Simulation summary

When La2O3 (P-3m1) is measured, the band gap is 6.0 eV (approximate). According to optB86b-vdW, orthorhombic La2O3 (Pbcn) has a computed band gap of 4.0 eV. According to r²SCAN, tetragonal YZnCuSi2 (I-4m2) has a resistivity from phonons at 300 K (in the basal plane) of 27.48 μΩ cm, a resistivity from phonons at 300 K (along c) of 24.67 μΩ cm, an electron-phonon coupling constant λ of 0.324 and an electrons' mean free path at 300 K of 9.332 nm.